First-principles data

LaRhSi3 (I4mm, No. 107), neutral La vacancy, 25-atom supercell, elemental reference states by SCAN (remark: doubtful: it includes the strain energy of another functional's geometry) -> formation energy E_f 4.8 eV
Cs2ZnSnTe4 (100) surface (I-42m, No. 121), film thickness 4.5 Å by PBEsol -> valence band maximum below the vacuum level 5.1 eV
ZrRu2Si2 (I4/mmm) by PBEsol -> elastic constant C33 314.0 GPa, elastic constant C44 73.69 GPa, Poisson's ratio (Hill) 0.318, longitudinal sound velocity vl (polycrystalline) 6.452 km s⁻¹, polycrystalline shear wave velocity 3.333 km s⁻¹, Debye temperature from elastic wave velocities 447.4 K
CsKPt2O4 (Pm) by r²SCAN -> density of states within about 0.4 eV of the Fermi energy 0.520 states/eV per atom
Ti2Mo2Ru (110) surface (I4/mmm, No. 139), film thickness 8.7 Å by rev-vdW-DF2 -> density of states within about 0.2 eV of the Fermi energy 0.770 states/eV per atom
CrTa2NbC4 (R3m, No. 160), W replacing Nb, 1 in every 4 substituted by PBEsol -> ΔE_sub 1.5 eV
BaMn2Bi2 (100) surface (I4/mmm, No. 139), film thickness 4.5 Å by HSE12 (remark: not the ground state; doubtful) -> work function Φ 3.6 eV
lead(IV) sulfide (110) surface (Pa-3, No. 205), film thickness 9.7 Å by r2SCAN+SOC (remark: doubtful: it includes the strain energy of another functional's geometry) -> E_surf 0.2 J m⁻²